DFT results

tetragonal ordered W0.5Mo0.5 [P4/nmm] was studied in r2SCAN meta-GGA, where its Fermi-level DOS including spin-orbit effects equals 0.45 per eV per atom.

Within r2SCAN meta-GGA, trigonal SnAu4La2Sb [P-3m1] is found to have a Fermi-level DOS including spin-orbit effects of 0.37 per eV per atom.

orthorhombic FeTaB [Pmma] was studied in r2SCAN meta-GGA, where its Fermi-level DOS including spin-orbit effects equals 0.41 per eV per atom and its E_coh (SOC) equals 6.65 eV per atom.

tetragonal In4CuPt [P4/mmm] was studied in r2SCAN meta-GGA, where its Fermi-level DOS including spin-orbit effects equals 0.35 per eV per atom.

Zr2Pt9In [P4/mmm] was studied in r2SCAN meta-GGA, where its Fermi-level DOS including spin-orbit effects equals 0.36 per eV per atom.

rhombohedral Zr4Hf3ScN8 [R-3m] was studied in r2SCAN meta-GGA, where its Fermi-level DOS including spin-orbit effects equals 0.30 per eV per atom and its E_coh (SOC) equals 7.14 eV per atom.

orthorhombic FePa2Th [Cmcm] was studied in r2SCAN meta-GGA, where its Fermi-level DOS including spin-orbit effects equals 1.15 per eV per atom.

monoclinic Ag3IrBa6 [P21/c] was studied in r2SCAN meta-GGA, where its Fermi-level DOS including spin-orbit effects equals 0.61 per eV per atom.

Within r2SCAN meta-GGA, BaCaPt2As2 [P-3m1] is found to have a Fermi-level DOS including spin-orbit effects of 0.64 per eV per atom.

orthorhombic ZrHf4Mg2 [Cmmm] was studied in r2SCAN meta-GGA, where its Fermi-level DOS including spin-orbit effects equals 0.81 per eV per atom and its E_coh (SOC) equals 4.65 eV per atom.

tetragonal Pd9HfMg2 [P4/mmm] was studied in r2SCAN meta-GGA, where its Fermi-level DOS including spin-orbit effects equals 0.81 per eV per atom.

Within r2SCAN meta-GGA, monoclinic AuAg2Ba8N [P2/m] is found to have a Fermi-level DOS including spin-orbit effects of 0.76 per eV per atom.